Simulation summary

[RPBE] an N dangling bond (backed by three Ga) near the interface of SiO2 on the polar faces of Al0.25Ga0.75N, 1.0 Å into the Al0.25Ga0.75N from interface 2, the N face, (000-1), of Al0.25Ga0.75N against SiO2, total charge 0, reaction: N-H + H′2 → N-H′ + HH′ (remark: one path at one site in one model; not checked against measurements): activation energy of the forward reaction = 3.52 eV, energy of the transition state relative to the final state = 3.52 eV, energy of reaction (final minus initial state) = 0.00 eV
[r²SCAN+rVV10] Ge dangling bond with mixed back-bonding (two Si, one Ge) near SiO2-covered relaxed Si0.5Ge0.5(001), 0.9 Å into the Si0.5Ge0.5 from interface 1, total charge 0, reaction: Ge-H + H′2 → Ge-H′ + HH′ (remark: one path at one site in one model; HSE06 and r2SCAN have different tops; the same calculation in HSE06 missed its lab check): activation energy of the forward reaction = 3.33 eV, energy of the transition state relative to the final state = 3.33 eV
[RPBE] N3≡Ga• dangling bond near the Al2SiO5/GaN(0001) interface, 0.9 Å into the GaN from interface 1, the Ga face, (0001), of GaN against Al2SiO5, total charge 0, reaction: Ga-H → bare Ga + H on a nearby anion (remark: one path at one site in one model; not checked against measurements): activation energy of the forward reaction = 1.90 eV
[DFT-r2SCAN] SiO2 on Si0.75Ge0.25(110) strained to Si, Si dangling bond (backed by three Si, a centre of the Pb family) near the interface, 0.9 Å into the Si0.75Ge0.25 from interface 1, total charge 0, reaction: Si-H + HF → Si-F + H2 (remark: one path at one site in one model; not checked against measurements): activation energy of the forward reaction = 1.62 eV, energy of the transition state relative to the final state = 2.16 eV, energy of reaction (final minus initial state) = -0.54 eV
[DFT-r2SCAN] regular Ge-Ge bond site near the interface in model 2 of the GeO2/Ge(001) stack, 0.0 Å into the Ge from interface 1, total charge 0, reaction: Ge-Ge + H2O → Ge-OH + H-Ge (remark: one path at one site in one model; the bonds that change differ from those named; not checked against measurements): activation energy of the forward reaction = 1.74 eV, energy of the transition state relative to the final state = 1.00 eV, energy of reaction (final minus initial state) = 0.74 eV
[HISS] Si dangling bond backed by two O and one Si near the SiO2/Si(001) interface (model 2), 0.9 Å into the amorphous SiO2 from interface 1, total charge 0, reaction: Si-F + H2O → Si-OH + HF (remark: one path at one site in one model; not checked against measurements): activation energy of the forward reaction = 1.47 eV
[DFT-r2SCAN] regular O atom near the interface of SiO2 on the polar faces of 4H-SiC, 0.9 Å into the amorphous SiO2 from interface 1, the Si face, (0001), of 4H-SiC against SiO2, total charge +1, reaction: H in a bond of the channel → H on the interface's O (remark: one path at one site in one model; the reactants have a lower arrangement; not checked against measurements): activation energy of the forward reaction = 0.48 eV, energy of reaction (final minus initial state) = -0.63 eV
[r²SCAN+rVV10] Si dangling bond back-bonded to two N and one O near the Si4O5N2/Si(001) interface, 1.9 Å into the amorphous Si4O5N2 from interface 1, total charge 0, reaction: Si-F + H2O → Si-OH + HF (remark: one path at one site in one model; not checked against measurements): activation energy of the forward reaction = 1.94 eV, energy of the transition state relative to the final state = 1.65 eV, energy of reaction (final minus initial state) = 0.29 eV
[HISS] O vacancy near the interface of HfO2/SiO2 on Si(001) (model 2), 2.6 Å into the amorphous SiO2 from interface 1, the upper (001) face of Si against SiO2, total charge 0, reaction: Si-Si + H2O → Si-OH + H-Si (remark: one path at one site in one model; may include a change elsewhere in the stack; not checked against measurements): activation energy of the forward reaction = 0.96 eV, energy of the transition state relative to the final state = 3.66 eV, energy of reaction (final minus initial state) = -2.70 eV
[DFT-HSE06] an O vacancy near the interface of amorphous SiO2 on β-Ga2O3(-201), 1.2 Å into the β-Ga2O3 from interface 2, total charge +1, reaction: H in the O vacancy → the vacancy + H on a nearby anion (remark: one path at one site in one model; not checked against measurements): activation energy of the forward reaction = 2.09 eV, energy of the transition state relative to the final state = 0.58 eV, energy of reaction (final minus initial state) = 1.51 eV
[RPBE] unsaturated Si bond on an Si atom bonded to one Ge, one O and one Si near the interface of HfO2/SiO2 on Si0.75Ge0.25(001) with the in-plane lattice constant of Si, 0.6 Å into the Si0.75Ge0.25 from interface 1, the upper (001) face of Si0.75Ge0.25 against SiO2, total charge 0, reaction: Si-H + H2S → Si-SH + H2 (remark: one path at one site in one model; an end point may not be fully relaxed; the reactants have a lower arrangement; not checked against measurements): activation energy of the forward reaction = 3.63 eV
[HISS] single oxygen vacancy near the interface between (100)-oriented orthorhombic HfO2 and the amorphous SiO2 beneath it, 1.9 Å into the amorphous SiO2 from interface 1, total charge +1, reaction: Si-H-Si → Si-Si + H on a nearby anion (remark: one path at one site in one model; not checked against measurements): activation energy of the forward reaction = 1.86 eV, energy of the transition state relative to the final state = 3.82 eV, energy of reaction (final minus initial state) = -1.96 eV
[RPBE] gallium dangling bond back-bonded to three nitrogen atoms near the interface of SiO2 on polar GaN faces, 0.7 Å into the GaN from interface 1, the Ga face, (0001), of GaN against SiO2, total charge 0, reaction: Ga• + H2S → Ga-SH + H (remark: one path at one site in one model; a route with other bond changes is lower; the released atom ends up bonded, not free; more than one step, with one saddle converged; not checked against measurements): activation energy of the forward reaction = 1.47 eV, energy of the transition state relative to the final state = 0.82 eV
[DFT-HSE06] regular Si–O bond in the interfacial region of HfO2 on Si(001), 0.4 Å into the Si from interface 1, the upper (001) face of Si against HfO2, total charge 0, reaction: among the atoms of Si-O + HF, a step that breaks Si-O, Hf-O, O-Hf, O-H, Hf-F, Hf-O, O-Hf, Hf-O and Hf-F and forms Si-F, O-H, O-Hf, O-Hf, Hf-O, Hf-O and O-Hf (remark: one path at one site in one model; a more direct path may be much lower; may include a change elsewhere in the stack; not checked against measurements): activation energy of the forward reaction = 2.62 eV, energy of the transition state relative to the final state = 0.31 eV
[DFT-r2SCAN] As3≡Ga• dangling bond near the Al2O3/In0.5Ga0.5As(110) interface, 1.2 Å into the In0.5Ga0.5As from interface 1, the upper (110) face of In0.5Ga0.5As against Al2O3, total charge 0, reaction: Ga-H → bare Ga + H on a nearby anion (remark: one path at one site in one model; not checked against measurements): activation energy of the forward reaction = 2.49 eV, energy of the transition state relative to the final state = 0.80 eV, energy of reaction (final minus initial state) = 1.69 eV
[HISS] ordinary Al–O bond near the interface between the Al2O3 film and the Ge(001) surface, 0.9 Å into the amorphous Al2O3 from interface 1, the upper (001) face of Ge against Al2O3, total charge 0, reaction: Al-O + H2O → Al-OH + H-O (remark: one path at one site in one model; an end point may not be fully relaxed; more than one step, with one saddle converged; the path dips below its start; not checked against measurements): activation energy of the forward reaction = 0.41 eV
[DFT-r2SCAN] a Si dangling bond (backed by one Ge, one O and one Si) near the interface of HfO2/SiO2 on Si0.5Ge0.5(001) strained to Si, 0.4 Å into the Si0.5Ge0.5 from interface 4, the lower (001) face of Si0.5Ge0.5 against SiO2, total charge 0, reaction: Si-H + H2O → Si-OH + H2 (remark: one path at one site in one model; not checked against measurements): activation energy of the forward reaction = 2.39 eV